[PET-OMat-S (machine-learned potential)] Ta₅C₂N₃ in R3̄m: lowest optical phonon at the zone centre (negative if imaginary) = 52.48 cm⁻¹
[PET-OMat-S (machine-learned potential)] Al₂Mo in Fm3̄m, using the Al₂Cu cell parameters: lowest optical phonon at the zone centre (negative if imaginary) = 319.7 cm⁻¹